Q: What does r2SCAN+rVV10 give for C16H24CoKO10 in R3, #146?
A: The principal component of the electric field gradient at the potassium site is 2.54 ×10²¹ V/m², the potassium electric field gradient (EFG) asymmetry parameter is 0.00, the modulus of the potassium nuclear quadrupole coupling e²Qq/h is 3.70 MHz, the highest K NQR frequency is 1.85 MHz, the principal component of the electric field gradient at the cobalt site is 0.65 ×10²¹ V/m² and the cobalt electric field gradient (EFG) asymmetry parameter is 0.00.